DFT results

We ran r2SCAN+rVV10 with HSE06 band edges on carbon in an interstitial position in ordered In0.75Al0.25As (space group P-43m, No. 215) (ordered phase of the alloy, optimal growth conditions for incorporation, C chemical potential 0 eV relative to its elemental reference) (remark: a lower state may be missing; not checked against measurements) and found that its formation energy at the VBM for charge state +2 is 3.77 eV, its formation energy at the VBM for charge state +1 is 3.90 eV, its formation energy at the VBM for charge state 0 is 4.53 eV, its formation energy at the VBM for charge state -1 is 5.70 eV, its formation energy at the VBM for charge state -2 is 7.53 eV and its defect formation energy E^f for a mid-gap Fermi level is 4.41 eV.
When anion dissociation (RhCl(CO)2⁻ → Rh(CO)2⁻ + Cl, gas phase) is calculated with ωB97M-V//ωB97X-D3(BJ) (remark: not checked against measurements), the dissociation energy D_0 is 4.03 eV.
When a vacuum-separated ZrO2 (101) slab containing 8 cation planes and constructed from the non-centrosymmetric orthorhombic structure (space group Pca2_1) (polar axis along c, under +1.5% biaxial strain, clean surfaces) is calculated with r2SCAN+rVV10 (remark: not checked against measurements; it may have no barrier to the lower form; only metastable), the average bond length d_avg in cation layer 1 counted from the face on the positive side of the polarization is 2.080 Å, the average bond length d_avg in cation layer 2 counted from the face on the positive side of the polarization is 2.147 Å, the average bond length d_avg in cation layer 3 counted from the face on the positive side of the polarization is 2.150 Å, the average bond length d_avg in cation layer 4 counted from the face on the positive side of the polarization is 2.139 Å, the average bond length d_avg in cation layer 5 counted from the face on the positive side of the polarization is 2.145 Å and the average bond length d_avg in cation layer 6 counted from the face on the positive side of the polarization is 2.137 Å.
When missing oxygen atom in amorphous Ga-Zn oxide with an Ga-to-Zn atomic ratio of 2:1 (average over sites) is calculated with HSE06 + transition-state theory with r2SCAN prefactors (remark: a learned potential made the glass; not checked against measurements; in r2SCAN it would probably ionise first at most sites; a larger cell would probably lower r2SCAN's barrier at some sites), the log10 of the vacancy hop rate (s⁻¹), lowest-barrier hop, charge state 0, 100 °C is -10.6, the log10 of the vacancy hop rate (s⁻¹), lowest-barrier hop, charge state 0, 250 °C is -3.6 and the log10 of the vacancy hop rate (s⁻¹), lowest-barrier hop, charge state 0, 400 °C is 0.3.
We ran PBEsol on the band of the bend of OH bonded to Ga (mixed with the bend of OH bonded to two Ga; the 4th highest in wavenumber of 4 such; 2 modes per cell) on hydroxylated β-Ga2O3(010) slab carrying 5.8 bridging and 5.8 terminal OH groups per square nanometer (computational cell 1.4 nm² in area) (remark: such values missed their lab check in r2SCAN+rVV10) and found that its intensity-weighted average harmonic wavenumber is 733 cm⁻¹.
When the reaction Mo((CH3)3CN)2(N(CH3)2)N* → Mo((CH3)3CN)2N* + N(CH3)2* on Mo/N-terminated β-Mo2N(001) is calculated with optB88-vdW//rev-vdW-DF2 (remark: this method puts whole depositions too far uphill; the program warned about an electronic state), the reaction energy relative to isolated adsorbed species, without coadsorbate interactions is 0.48 eV.
When the reaction Si-O + H2O → Si-OH + H-O of one molecule with one Si-O bond in non-crystalline Zn2SiO4 (for a representative 1.66 Å bond between the Si under attack (bound to 4 O) and the leaving-group O (bound to 2 Si and 1 Zn, at 120° and 121° to the bond)) is calculated with rev-vdW-DF2 on r2SCAN+rVV10 geometries (remark: barely checked against measurements; a learned potential made the glass; other bonds change too; probably about 0.2 eV too low, to judge by coupled cluster on molecules; the search is unsure in glasses with a metal; the highest of 2 saddles; includes a lasting rearrangement of the glass), the barrier height ΔE‡ relative to the infinitely separated molecule and glass is 1.61 eV.
We ran r2SCAN + Landauer transport on the bcc W(110)/TaN(111)/bcc W(110) junction with 11 atomic layers of Ta-terminated rock-salt TaN (layers given from bottom to top, coincidence supercell of 6:5:6 surface cells, strain ≤ 1.3%, close-packed directions rotated by 19° then 19° from one crystal to the next) (remark: this method missed its lab check on sharp joins of pure metals; an idealized interface) and found that its area-specific resistance is 3.53 fΩ m², its mean probability of electron backscattering at the interface is 74.3 % and its Landauer conductance per unit cross-sectional area is 0.2108 ×10¹⁵ S/m².
When MoOI3/t-MoSi2(112) (Si-terminated) is calculated with rev-vdW-DF2 (remark: this method missed its lab check on binding energies; some starts fell apart, so it may be short-lived), the adsorption free energy in the harmonic approximation at 200 °C and 10 Pa is -2.47 eV, the adsorption free energy in the harmonic approximation at 300 °C and 10 Pa is -2.16 eV and the adsorption free energy in the harmonic approximation at 400 °C and 10 Pa is -1.85 eV.
We ran HSE06 on Pt on In's site in zinc-blende InP (space group F-43m) (remark: a charge may not be stable) and found that its lowest thermodynamically stable charge state is -2 e.
When the reaction Ca* + 2 F* + SiCl4(g) → Ca vacancy + CaFCl(g) + SiFCl3(g) at a top Ca atom (originally bonded to 7 F) on (111) facet of CaF2 (periodic surface cell, 1.52 nm² in area) is calculated with r2SCAN+rVV10 (remark: this method missed its lab check on which materials etch), the overall reaction energy, normalized per atom removed is 5.75 eV.
We ran r2SCAN-D4//ωB97X-D3(BJ) on the gas-phase reaction Al(CH3CH(CH3)O)(CH3)2 + SiH3OSiOSiH3 → Al(Si(CH3)(OSiH3)2)(CH3CH(CH3)O)(CH3) (second reactant: a molecular model of a twofold Si, which is a silylene; surface modeled: silica) (remark: not checked against measurements) and found that its H(TS) − H(separated reactants) at 298 K on the singlet (S = 0) surface is -52.5 kJ mol⁻¹.
We ran r2SCAN + SOC + Boltzmann transport with a constant mean free path on Bi4Pt3La3 (space group I-43d, No. 220) (r2SCAN-relaxed structure) (remark: the same calculation in r2SCAN missed its lab check; without dispersion, so weakly bound layers or chains may lie too far apart) and found that its Hall carrier density at 295 K from the absolute value of the average Hall coefficient is 2.65 ×10²² cm⁻³ and its μH/λ at 295 K (mean free path λ in nm) is 0.428 cm² V⁻¹ s⁻¹.
When N on O's site next to interstitial H in anatase TiO2 (space group I41/amd) (in its lowest form at each charge) is calculated with r²SCAN (remark: not checked against measurements), the V_rel (q = 0) is 2.3 Å3, the rate of change of formation energy with (001) in-plane biaxial tensile strain at charge 0 is -34 meV/%, the lowest slope of formation energy vs. tensile strain among defect orientations, uniaxial stress along [100], charge 0 is -31 meV/% and the highest slope of formation energy vs. tensile strain among defect orientations, uniaxial stress along [100], charge 0 is 4 meV/%.
We ran RPBE//r2SCAN+rVV10 on the reaction Cl(surface) + HF(g) → F(surface) + HCl(g) on Si0.5Ge0.5(100)-2×1 with one Cl per dimer atom, post-replacement of 0.8 Cl/nm² with F (periodic surface cell, 1.23 nm² in area) (remark: r2SCAN+rVV10 missed its lab check on metals; one random arrangement of the alloy) and found that its mean reaction energy between zero coverage and this coverage is -0.26 eV.
When the vapor-phase elimination of atomic H from ZrHCl3 to give ZrCl3 is calculated with PBE0-D3(BJ)//ωB97X-D3(BJ) (remark: not checked against measurements), the bond dissociation energy (BDE) at 0 K is 2.80 eV.
When an added N atom (bonded to 2 Al at 2.00 Å, 3 Ti at 2.14 to 2.27 Å and 1 Hf at 2.75 Å; 0.4 Å outside the electrode's outer plane) at interstitial N (0.4 Å outside the electrode's outer plane) in a stack of monoclinic HfO2(001) between Ti3AlC(001) electrodes is calculated with PBEsol ΔSCF on r2SCAN geometries (remark: atoms' shifts narrowly missed their lab check; one small model of the interface; the stack's own moments are left out; the oxide's binding energies are probably too high), the N 1s binding energy relative to the Fermi level, calibrated to one measured line is 397.39 eV.
When an O atom (bonded to 3 In and 1 Ga; 2.47 Å from the defect) at interstitial H (charge -1; as a hydroxyl; nearest metals Zn at 2.4 Å, Zn at 2.5 Å, In at 2.6 Å, In at 2.8 Å and In at 3.0 Å) in amorphous mixed oxide of indium, gallium and zinc in the atomic proportions 2:1:1 is calculated with LAK on r2SCAN geometries (remark: such values missed their lab check; a learned potential made the glass; metals trap two of the electrons, and in HSE06 such forms are almost never as stable as charge +1), the oxygen-17 quadrupolar coupling C_Q is 3.06 MHz.
We ran transition-state theory on ωB97M-V//r2SCAN+rVV10 on the reaction O-[C4H12NSi]* + RuCp2 → O-Ru(C5H5)* + [C4H12NSi]C5H5 (RuCp2 = bis(cyclopentadienyl)ruthenium) at a full inhibitor layer of bis(dimethylamino)dimethylsilane (bound by SiMe2(NMe2)2 + H* → SiC4H12N* + C2H7N; 0.7 per nm²) on methylated amorphous SiO2 with 2.8 Si-CH3/nm² and 1.4 OH/nm² (model of SiOCH) (1.45 nm² surface unit cell, gas-phase pressure of 10 Pa) (remark: not checked against measurements; a higher saddle may lie on the way; one patch of a glass that a learned potential made; the slab may have a lower form; with estimated vibrations) and found that its log10[k(250 °C)/s⁻¹] for the adsorbed precursor state reacting is -23.9.
When the etch step (*Si)2GeCl2 + HCl(g) → (*Si)GeCl3 + *SiH (HCl breaking the Ge-Si back bond; once the site has reacted with 1 Cl2; Ge in place of the reacting Si atom) on Si(100) 2×1 with both atoms of every dimer bearing one Cl (periodic surface cell, 1.18 nm² in area) is calculated with transition-state theory on HSE06-D3(BJ)//r2SCAN+rVV10 (remark: r2SCAN+rVV10 missed its lab check on barriers; a lower path may exist; includes the strain of a crowded layer), the common logarithm of the reaction frequency per free site in s⁻¹ at 25 °C, gas supplied at 1 Torr is -21.5, the common logarithm of the reaction frequency per free site in s⁻¹ at 250 °C, gas supplied at 1 Torr is -11.2, the common logarithm of the reaction frequency per free site in s⁻¹ at 600 °C, gas supplied at 1 Torr is -5.6, the log10 k (k in s⁻¹) at 25 °C, starting from the adsorbed state is -16.9, the log10 k (k in s⁻¹) at 250 °C, starting from the adsorbed state is -4.9 and the log10 k (k in s⁻¹) at 600 °C, starting from the adsorbed state is 1.4.
We ran LDA on wurtzite GaN alloyed with Y at 16.7% of the cation sites ((0001) film, 0% epitaxial strain, one Ga40Y8N48 SQS supercell) (remark: the same calculation in r2SCAN+rVV10 missed its lab check) and found that its ordinary component of the high-frequency dielectric tensor, E ⊥ c is 6.12 and its ε∞,∥ is 6.23.
When interstitial H near the interface of amorphous HfO2 on amorphous InGaZnO4 (1.3 Å into the amorphous HfO2 from interface 1, bonded to 1 O at charge +1, bonded to 2 Hf at charge -1, Fermi level at the VBM of amorphous InGaZnO4, against H2 molecules) is calculated with HISS (remark: one site in one model; includes a wider rearrangement of the stack; its depth differs with its charge; not checked against measurements), the formation energy for a defect charge of -1 is 4.62 eV.
When single Ta atom on freestanding 1T-HfSe2 monolayer with one Se vacancy in the top Se layer is calculated with RPBE on r2SCAN+rVV10 geometries (remark: not checked against measurements; may not be converged), the energy barrier for penetration through the sheet from above, measured from the landing site is 1.35 eV and the Ea for penetration of the sheet from below, from the landing site is 1.70 eV.
We ran HSE06 on r2SCAN geometries on an O atom (bonded to 4 In; 2.69 Å from the defect) at interstitial H (charge -1; as H on metal; nearest metals In at 1.9 Å, In at 2.0 Å, In at 2.2 Å, In at 3.2 Å and Zn at 3.3 Å) in amorphous indium zinc oxide with an atomic In:Zn ratio of 5:1 (remark: such values missed their lab check; a learned potential made the glass; usually not the lowest form at this charge) and found that its oxygen-17 quadrupolar coupling C_Q is 2.60 MHz.